1. PtCu3 in R-3m, No. 166: MS2 density of states within about 0.2 eV of the Fermi level 0.331 states/eV per atom, mean Fermi velocity 8.743 10⁵ m/s
2. Ba2CoWO6 in Fm-3m: DFT (PBEsol) density of states within about 0.2 eV of the Fermi level 0.463 states/eV per atom, spin polarisation near the Fermi level -99.93 %, shear modulus (Hill average) 63.36 GPa, Young's modulus (Hill average) 166.5 GPa, elastic constant C11 203.0 GPa, elastic constant C12 122.2 GPa
3. antiperovskite Ti3TlC: DFT (PBEsol) density of states within about 0.2 eV of the Fermi level 0.805 states/eV per atom, Drude plasma energy (mean over directions) 2.660 eV, resistivity times mean free path, ρλ (mean over directions) 15.76 10⁻¹⁶ Ω m²
4. Pd2GeIn in C222, at 5 GPa: DFT (r2SCAN) density of states within about 0.2 eV of the Fermi level 0.449 states/eV per atom, mean Fermi velocity 6.237 10⁵ m/s
5. ScAu2 in P6/mmm, No. 191, pressure: 3 GPa: DFT (PBEsol) density of states within about 0.2 eV of the Fermi level 0.795 states/eV per atom, mean Fermi velocity 4.395 10⁵ m/s
6. WGeSi in I4mm, No. 107, under uniaxial strain of -3.6% in the [110] direction: DFT (PBE) density of states within about 0.2 eV of the Fermi level 0.205 states/eV per atom, mean Fermi velocity 4.752 10⁵ m/s, energy relative to the unstrained cell 25.91 meV/atom, uniaxial stress, positive in tension -16.11 GPa
7. FeCoPtNi5 in P4/mmm, No. 123, uniaxial [110] strain of +2.4%, laterally clamped: DFT (PBE) density of states within about 0.2 eV of the Fermi level 1.215 states/eV per atom, spin polarisation near the Fermi level -69.81 %, largest spin moment on one atom 2.904 μB, energy relative to the unstrained cell 6.624 meV/atom, uniaxial stress, positive in tension 7.440 GPa
8. InCuOTe in Pmm2, No. 25, pressure: 1 GPa: DFT (PBEsol) density of states within about 0.2 eV of the Fermi level 0.305 states/eV per atom, mean Fermi velocity 4.158 10⁵ m/s